First-principles data

RPBE predicts that Ti substituting for Mo at the (112)[1-10] symmetric tilt grain boundary in C11b MoSi2 (one solute atom per 0.82 nm²) (remark: not checked against measurements) has a minimum segregation energy over all sites, relative to a substitutional site in bulk MoSi2 (negative if bound) of -0.85 eV.